Simulation summary

formula; case; theory; remark; result
clean (0001) facet of Ru; "reaction CH3O3S* + H2O → MeSO3H + OH* at a full inhibitor layer of methanesulfonic acid (bound by MeSO3H → CH3SO3* + ½ H2; 5.7 per nm²), in-plane cell area 1.57 nm², pressure of the gas 10 Pa"; transition-state theory on rev-vdW-DF2//r²SCAN+rVV10; "r2SCAN+rVV10 missed its lab check on layers' densities and losses; the loss may only thin the layer; the reference surface relaxed to a lower form; the top comes before the co-reactant splits"; "log10 of the net rate per site in s⁻¹ at 150 °C, ignoring competing reactions -26.8; log10 of the net rate per site in s⁻¹ at 250 °C, ignoring competing reactions -21.6; log10 of the net rate per site in s⁻¹ at 350 °C, ignoring competing reactions -18.0; log10 of the net rate per site in s⁻¹ at 450 °C, ignoring competing reactions -15.5"
amorphous HfO₂ surface with OH groups at a density of 6.7 nm⁻², following the adsorption step Ru(PhEt)(Et-chd) + O-H* → O-Ru(PhEt)(Et-chd·H)*; reaction Ru(PhEt)(Et-chd·H)* + H2 → RuH(PhEt)(Et-chd·H)* + H* (with that H on an atom that held the fragment), in-plane cell area 1.19 nm², pressure of the gas 10 Pa; transition-state theory on HSE06-D3(BJ)//r²SCAN+rVV10; "not checked against measurements; a lower path may exist; one patch of a glass that a learned potential made; the precursor's own reaction is doubtful; the product can fall back, so it assumes a further step that takes 1 s; with estimated vibrations"; "log10 of the net rate per site in s⁻¹ at 150 °C, ignoring competing reactions -20.5; log10 of the net rate per site in s⁻¹ at 250 °C, ignoring competing reactions -18.6; log10 of the net rate per site in s⁻¹ at 350 °C, ignoring competing reactions -17.3; log10 of the net rate per site in s⁻¹ at 450 °C, ignoring competing reactions -16.4"
Cu(100), with half a layer of Cl in fourfold hollows (c(2×2)); reaction RuO4 → RuO3(Cl)* + O* (insertion of its Ru=O into the surface's bond to Cl, with what it took from the surface in brackets, in which further bonds part too), 1.01 nm² cell, gas at 10 Pa; transition-state theory on r²SCAN+rVV10; "this method missed its lab check on sticking probabilities; a higher saddle may lie on the way; the saddle may be that of another motion"; "Arrhenius activation energy at 250 °C, relative to the adsorbed state 0.76 eV; log10 of the prefactor of the reaction from the adsorbed state in s⁻¹ at 250 °C 10.3; log10 of the rate constant from the adsorbed state in s⁻¹ at 250 °C 3.0; log10 of forward reaction events per site per second at 250 °C, disregarding the reverse reaction -5.2"
clean TiN(100) surface; "reaction C3H7Cl2Si* + H2 → C3H8Cl2Si + H* at a full inhibitor layer of trichloro(propyl)silane (bound by Si(nPr)Cl3 → SiC3H7Cl2* + Cl*; 1.7 per nm²), in-plane cell area 1.78 nm², pressure of the gas 10 Pa"; transition-state theory on rev-vdW-DF2//r²SCAN+rVV10; "r2SCAN+rVV10 missed its lab check on layers' densities and losses; the loss may only thin the layer"; "log10 of the net rate per site in s⁻¹ at 150 °C, ignoring competing reactions -15.3; log10 of the net rate per site in s⁻¹ at 250 °C, ignoring competing reactions -10.9; log10 of the net rate per site in s⁻¹ at 350 °C, ignoring competing reactions -7.9; log10 of the net rate per site in s⁻¹ at 450 °C, ignoring competing reactions -5.8"
pristine amorphous Al₂O₃; "reaction [C6H6N]* + HfCl4 → Cl* + [C6H6N]HfCl3 at a full inhibitor layer of aniline (bound by aniline → C6H6N* + H*; 2.7 per nm²), in-plane cell area 1.11 nm², pressure of the gas 10 Pa"; transition-state theory on optB88-vdW//r²SCAN+rVV10; "not checked against measurements; from a constrained structure, not a true saddle; one patch of a glass that a learned potential made; the products lie above the transition state; with estimated vibrations"; "log10 of the net rate per site in s⁻¹ at 150 °C, ignoring competing reactions -0.3; log10 of the net rate per site in s⁻¹ at 250 °C, ignoring competing reactions 1.6; log10 of the net rate per site in s⁻¹ at 350 °C, ignoring competing reactions 2.2"
clean (110) facet of W; "reaction C8H17S* + H2O → OctSH + OH* at a full inhibitor layer of 1-octanethiol (bound by OctSH → C8H17S* + ½ H2; 6.1 per nm²), 1.48 nm² supercell"; r²SCAN+rVV10; -; "H–S separation at the saddle point for the bond that forms 1.57 Å; O–H separation at the saddle point for the bond that breaks 1.31 Å; smallest of the 3 scissile sulfur–tungsten bond distances at the transition state 2.54 Å; longest of the 3 scissile S–W bond lengths in the TS geometry 3.17 Å; lower bound on the imaginary frequency along the reaction coordinate at the transition state 923 cm^-1; zero-point energy difference between the transition state and the separated reactants -0.06 eV"
a-SiO₂ slab with 4.1 surface OH per nm²; "reaction Mo(MeCp)(CO)2(NO) → Mo(MeCp)(CO)(NO)* + CO (Mo(MeCp)(CO)2(NO) = dicarbonyl(methylcyclopentadienyl)(nitrosyl)molybdenum) at a full inhibitor layer of acetic acid (bound by AcOH + OH* → C2H3O2* + H2O; 3.4 per nm²), in-plane cell area 1.45 nm², pressure of the gas 10 Pa"; transition-state theory on ωB97M-V//r²SCAN+rVV10; "not checked against measurements; an unconfirmed saddle; one patch of a glass that a learned potential made; the slab has a lower form; with estimated vibrations"; log10 of the rate constant from the adsorbed state in s⁻¹ at 250 °C -4.2
wurtzite CoO(0001) with 5.7 bridging OH per nm² (a model of cobalt's native oxide); "reaction O-H* + Hf(NMe2)4 → O-Hf(NMe2)3* + HNMe2 (Hf(NMe2)4 = tetrakis(dimethylamido)hafnium) at a full inhibitor layer of (dimethylamino)trimethylsilane (bound by SiMe3(NMe2) + H* → SiC3H9* + C2H7N; 2.8 per nm²), less one molecule per cell,, 1.40 nm² cell"; r²SCAN+rVV10; not checked against measurements; "transition-state energy relative to the separated reactants -0.65 eV; activation barrier from the adsorbed state 0.13 eV; ΔE_rxn (separated reactants → adsorbed products) -1.44 eV; reaction energy to the fully separated products, referenced to the separated reactants -1.29 eV"